Computed values

rev-vdW-DF2 run on the reaction SiHCl3* → SiCl3* + H* on Si-terminated C54-TiSi2(111) precovered with 1.7 C6H6 per nm², 1.82 nm² cell (remark: this method missed its lab check on clean surfaces' barriers; any barrier to entering the layer is left out; no saddle, as the path falls straight to the products; the top lies below the separated reactants or products) finished: barrier along the proposed path, relative to the gas-phase reactant = -0.53 eV
r²SCAN+rVV10//rev-vdW-DF2 run on Br2(a) → 2 Br(a) on WSi2(112) (tetragonal, Si termination) (remark: the same calculation in rev-vdW-DF2 missed its lab check; no saddle, as the path falls straight to the products; a reactant or product has no intact minimum) finished: barrier along the proposed path, relative to the gas-phase reactant = -1.43 eV